- W in Pm-3n, interstitial iodine atom (I(i)), in equilibrium with HI and H2 at 1 bar each, compound phases excluded: r²SCAN (remark: not checked against measurements; the small cell strains the interstitial, raising its energy) log10 of the solubility in I atoms per host atom (100 °C) -170.4, log10 of the solubility in I atoms per host atom (400 °C) -96.8, log10 of the solubility in I atoms per host atom (800 °C) -62.6
- PtAl2 in Fm-3m, interstitial iodine atom (I(i)), I kicks out one Pt and occupies its site, HI and H2 partial pressures of 1 bar each, neglecting compound formation: RPBE on rescaled r2SCAN geometries (remark: not checked against measurements; the lowest interstitial has a host atom off its site, which may take a high barrier to reach; in the undisturbed crystal it would dissolve less, bind to vacancies much more strongly and perhaps move faster) log10 of the solubility in I atoms per host atom (100 °C) -39.3, log10 of the solubility in I atoms per host atom (400 °C) -23.8, log10 of the solubility in I atoms per host atom (800 °C) -16.6